DFT results

## Ir4Mn (#87), (121)-oriented surface, Ir4Mn termination above Ir4Mn
r²SCAN results
local magnetic moment of the topmost Mn atoms: 4.00 μ_B

## Al5Ni2Zr (#139), (101)-oriented surface, half a plane of Al termination above Al and Ni
r²SCAN results
half the trace of the surface stress tensor (tensile positive): 1.7 N/m